Compound; Case; Method; Remark; NQCC C_Q for Ga-71 [MHz]; EFG asymmetry parameter η
amorphous InGaZnO4 of low density (4.75 g/cm³); "Ga atom (bonded to 4 O; 3.56 Å from the defect) at an O vacancy (charge +2; the missing O was bonded to 2 Ga and 1 Zn; nearest metals Ga at 2.5 Å, Ga at 2.9 Å, Zn at 3.0 Å, Ga at 3.6 Å and In at 3.8 Å)"; DFT (r2SCAN); "such values missed their lab check; a learned potential made the glass; the sign means little, as η is near 1"; -11.4; 0.99